Simulation summary

Crystal  Case  Theory  Remark  ¹⁷O NMR quadrupolar coupling parameter C_Q [MHz]  EFG asymmetry parameter η
amorphous InGaZnO4 (a-InGaZnO4)  O atom (bonded to 4 In; 3.83 Å from the defect) at interstitial H (charge -1; as a hydroxyl; nearest metals Ga at 2.6 Å, Zn at 2.6 Å, Zn at 2.7 Å, In at 3.0 Å and Ga at 3.2 Å)  DFT-r2SCAN  such values missed their lab check; a learned potential made the glass; it may ionize in a larger cell; metals trap two of the electrons, and in HSE06 such forms are almost never as stable as charge +1; includes a lasting rearrangement of the glass  -1.75  0.65